1. Cs4Pb3GeBr12 [Im-3m]: GGA-PBEsol formation energy -1.36 eV/atom
2. SbVAs2Cl2 [P3m1]: PET-OMat-S (machine-learned potential) (remark: doubtful: it includes the strain energy of another functional's geometry) formation energy -0.24 eV/atom